Within rev-vdW-DF2, Al(Me-amd)(C2H5)2 on the Al-terminated NiAl(100) surface (Me-amd: N,N'-dimethylacetamidinate) (remark: a bond is so stretched that an adsorbate may be little more than its pieces) is found to have a length of the Al–N bond in the adsorbed state of 2.01 Å.